First-principles data

Calculations on fluorine interstitial at the Al-core 30-degree Shockley partial in cubic AlP [F-43m] (Burgers vector 1/6⟨112⟩, line along ⟨110⟩, glide plane (111), core structure: glide set, with its core atoms paired along the line, one defect per 15.5 Å of line) with r²SCAN (remark: not checked against measurements) yield a Fermi level above the bulk VBM at which the defect in the bulk changes between charge states +1 and -1 of 0.33 eV.
Calculations on a C atom (in C9H21O3Ti; bonded to 3 H and C; one of 6 alike) of the adsorbed product of the step O-H* + Ti(OiPr)4 → O-Ti(OiPr)3* + iPrOH on (-111)-oriented monoclinic HfO₂ with a hydroxylated surface holding 2.3 terminal OH, 2.3 bridged OH and 2.3 H₂O per square nanometre (coverage 0.76 per nm²) with HSE06 ΔSCF on r²SCAN+rVV10 geometries (remark: its lab check passed, but had no case like this; the product may have lower forms) yield a C 1s BE (vs. E_vac of the adsorbate-free surface, one-point calibration to experiment) of 289.63 eV.
With r²SCAN, we obtain for the 9 non-hydroxyl O atoms (those within 4 Å of the defect) at interstitial H (charge -1; as a hydroxyl; nearest metals Zn at 2.4 Å, Zn at 2.4 Å, Zn at 2.5 Å, Ga at 2.6 Å and Zn at 2.8 Å) in a-GaZnO (Ga:Zn = 1:5) (remark: not checked against measurements; a learned potential made the glass; metals trap two of the electrons, and in HSE06 such forms are almost never as stable as charge +1; without the cell's charged background, about 0.2 eV higher per unit of positive charge) an average O 1s XPS binding-energy shift (initial-state approximation, referenced to the same atoms without the defect) of -0.07 eV.
Calculations on N on Si's site with added H near the interface of Si2N2O on Si(001) (3.9 Å into the Si from interface 1) with r²SCAN (remark: one site in one model; an unsure charge correction; not checked against measurements) yield a hydrogen binding energy (positive when bound, relative to the free atom) for a charge-conserving reaction at q = +1 of 5.11 eV, a hydrogen binding energy referenced to the free atom for a Fermi level at the silicon valence band edge (positive when bound) of 4.56 eV and an energy gained on binding a free hydrogen atom when the Fermi level lies at silicon mid-gap of 4.18 eV.
Calculations on Si on Hf's site next to Si on Hf's site in HfZrO4 [Pc] (polar orthorhombic phase, Hf and Zr in alternate (001) planes, charge -1, spin 1/2, about C1 symmetry, nucleus: O with 1 Si at 1.67 Å and 2 Zr at 2.19 to 2.38 Å, 2.38 Å from the atom with the most spin) with PBEsol on HSE06 geometries (remark: this charge is never the stable one) yield a ¹⁷O isotropic hyperfine coupling constant of -0.60 MHz, a uniaxial hyperfine constant b of the oxygen-17 nucleus (A∥ = a + 2b) of -3.00 MHz, a ¹⁷O NQCC of -3.34 MHz and a spin density integrated over the atom's Voronoi cell of 0.041 electrons.
With LC-ωPBE-D3(BJ)/SMD//B3LYP-D4, we obtain for Si-N bond scission by aqueous H₃PO₄ in Si(NHSiH₃)(NH₂)₂-NH₂ (a model cluster for Si3N4) (3 further explicit waters, etchant at 1 mol/L, associative path) (remark: this method missed its lab check) a relative Gibbs energy of the adduct INT2 (25 °C, separated reactants as zero) of -26.1 kJ/mol.
With optB86b-vdW on r²SCAN geometries, we obtain for vacancy-mediated Ti diffusion in tetragonal Ru₂Al₃ [I4/mmm] (on Al's site, paired with a vacancy of Al) (remark: the same calculation in r2SCAN missed its lab check; a lower, disordered structure isn't counted; an upper bound) an Ea for diffusion at constant cv of 0.91 eV.
Calculations on an ordered monolayer of the phosphonic acid C12H27O3P (R-PO(OH)2 → RPO3H* + H*, R = dodecyl, H* on a surface anion) on clean β-Ga₂O₃(010) (2.91 molecules per nm², 2 per cell) with rev-vdW-DF2 (remark: this kind of calculation missed its lab check; protons moved, so the layer isn't quite the equation's product; includes a rearrangement of the surface) yield a height of the monolayer's topmost atom above that of the uncoated surface, excluding hydrogen atoms of 10.4 Å.
With r²SCAN, we obtain for Sn substituting for In near the a-HfO₂/a-In₃GaZn₂O₈ interface (2.4 Å into the amorphous In3GaZn2O8 from interface 2, at a site bonded to 6 O, Fermi level at the VBM of amorphous In3GaZn2O8, against grey Sn and tetragonal In) (remark: one site in one model; not checked against measurements) a defect formation energy E_f for q = +1 of -1.51 eV.
Calculations on the reaction AlH(CH3)2* → AlH(CH3)* + CH3* on Al-terminated RuAl(100) precovered with 13.0 F per nm² (1.07 nm² cell) with r²SCAN+rVV10//rev-vdW-DF2 (remark: the same calculation in rev-vdW-DF2 missed its lab check on clean surfaces' barriers; the barrier may be too high, as the path starts above the reactants' lowest state; the saddle has no imaginary mode on a rigid slab; the surface itself rearranges; the layer rearranges into a higher form than its reference, and a lower one may exist; the saddle is mainly another motion than the bond's breaking; it binds differently on the clean surface) yield a change in transition-state energy from the clean surface, with both energies relative to the gas of 0.58 eV.
Calculations on the reaction Al(CH3CH(CH2)CH3)2(iPr-amd)* → Al(CH3CH(CH2)CH3)2* + iPr-amd* on Al-terminated Ni2Al3(10-11) (iPr-amd: N,N'-diisopropylacetamidinate) with RPBE//rev-vdW-DF2 (remark: the barrier may be far too high, as the path may not begin at the reactant's lowest pose) yield a transition-state energy relative to the gas-phase reactant of 1.22 eV.
With rev-vdW-DF2, we obtain for the reaction Ni(CH3CH(CH3)NCHCHNC(CH3)CH3)(iPr-dad)* → Ni(iPr-dad)* + CH3CH(CH3)NCHCHNC(CH3)CH3* on Ni/Si-terminated NiSi(010) (axes b < a < c) (iPr-dad: 1,4-diisopropyl-1,4-diazabutadiene) a Ni–N distance in the transition state, breaking bond of 2.36 Å, a magnitude of the TS imaginary frequency with the slab atoms held fixed of 59 cm-1, a net adsorbate charge at the transition state from Bader analysis of -2.50 e and a ZPE correction to Ea,fwd of -0.03 eV.
With r²SCAN, we obtain for Hf substituting for Ga near the a-HfO₂/a-InGa₃Zn₂O₈ interface (6.2 Å into the amorphous InGa3Zn2O8 from interface 1, at a site bonded to 5 O, Fermi level at the VBM of amorphous InGa3Zn2O8, against hcp Hf and α-Ga) (remark: one site in one model; not checked against measurements) a defect formation energy E_f for q = +1 of -6.27 eV.
Calculations on B trapped at a vacancy of N in ZrN [Fm-3m] (B next to 6 Zr, including the vacancy's formation, B taken from B2H6 with release of H2, removed N referred to the pure element) with r²SCAN (remark: not checked against measurements) yield an energy of solution ΔE_sol (ZPE not included) of 2.35 eV and a heat of solution with zero-point correction of 2.03 eV.
Calculations on the band of the Si-O stretch of O bonded to Si and Ta (mixed with the motion of the slab's own bonds; one mode per cell) at the reacting site before the step Ta-O-H* + HfCl4 → Ta-O-HfCl3* + HCl (earlier: TaCl5 binds at O-H and loses Cl as HCl, then H2O replaces the grafted group's Cl with OH, releasing HCl (four times)) on OH-terminated α-cristobalite SiO₂(101) with 4.9 single Si-OH groups per nm² (1.6 nm² cell) with rev-vdW-DF2 (remark: such values missed their lab check in r2SCAN+rVV10) yield a band position (harmonic approximation) of 1008 cm-1.
With r²SCAN on r²SCAN+rVV10 geometries, we obtain for a surface N atom (bonded to 4 Si; 1.9 Å below the adsorbate-free surface's top heavy atom) beside intact adsorbed acetic acid on bare β-Si3N4(10-10) (coverage 0.76 per nm²) (remark: at best metastable, as a reacted form is lower; a bond of the surface opens) a ground-state partial charge on N from Bader analysis of -2.29 e and a QTAIM charge of N in the presence of the core hole, including the hole's charge of -1.75 e.